Simulation summary

Cr2Fe4Ge (space group R-3m) / r²SCAN / volume 12 Å³ per atom
Pt2ZrAl (space group P63/mmc) / r²SCAN / bulk modulus 192 GPa / shear modulus 72 GPa / Young's modulus 191 GPa
tetragonal bilayer Ruddlesden–Popper Ni<sub>2</sub>La<sub>3</sub>O<sub>7</sub> / r²SCAN / density 7.19 g/cm³ / energy above competing phases 1 meV/atom / cohesive energy 6.18 eV/atom / states at Fermi level 0.14 per eV per atom
strontium europium tin oxide SrEuSn<sub>2</sub>O<sub>6</sub> (space group Cmmm) / r²SCAN / energy of formation -2.4 eV per atom
Mn<sub>2</sub>OSe (space group Pna2<sub>1</sub>) / r²SCAN / volume 18 Å³ per atom
CuCl2 (space group C2/c) / r²SCAN / calculated band gap 0.9 eV
BaVB<sub>2</sub>O<sub>6</sub> (space group R-3) / r²SCAN (remark: the magnetic order is undecided) / net moment 0.1 μB per atom
yttrium uranium sulfide YU<sub>2</sub>S<sub>2</sub> (space group P-3m1) / r²SCAN / energy of formation -1.4 eV per atom
intermetallic LuRh<sub>4</sub>Zn<sub>3</sub> (space group Im-3m) / r²SCAN / net moment 0.0 μB per atom
scandium nickel copper silicide Sc<sub>3</sub>NiCuSi (space group P2<sub>1</sub>/m) / r²SCAN / energy of formation -0.5 eV per atom
potassium sodium scandium bromide K<sub>2</sub>NaScBr<sub>6</sub> (space group Fm-3m) / HSE06 / calculated least direct gap 4.51 eV
Bi4Te3Se3 (space group R3m) / HSE06 / calculated band gap 0.6 eV
SnGe<sub>5</sub>Te<sub>3</sub> (space group P3m1) / r2SCAN+rVV10 / volume 25 Å³ per atom
La3BiFe4O12 (space group Pm) / r2SCAN+U / calculated band gap 2.7 eV
vanadium iodide VI<sub>2</sub> (space group Pnnm) / r2SCAN+U+rVV10 / energy of formation -0.7 eV per atom [lab value: VI2 (P-3m1): formation enthalpy = -262 kJ/mol (298 K)]
potassium titanium chloride KTiCl<sub>3</sub> (space group Pnma) / r²SCAN / density 2.49 g/cm³ / energy above competing phases -7 meV/atom / cohesive energy 3.88 eV/atom